TASK predicts that a Si vacancy near the interface between SiO$_2$ and relaxed Si$_{0.25}$Ge$_{0.75}$(001) (at a depth of 8.0 Å in the Si$_{0.25}$Ge$_{0.75}$ from interface 1, with 3 Ge + 1 Si as nearest neighbors) (remark: one site in one model; one charge is only metastable; includes a wider rearrangement of the stack; not converged with the cell's size; the same calculation in HSE06 missed its lab check) has an ε(-3/-4) − E$_{VBM}$, Si$_{0.25}$Ge$_{0.75}$ of 1.16 eV.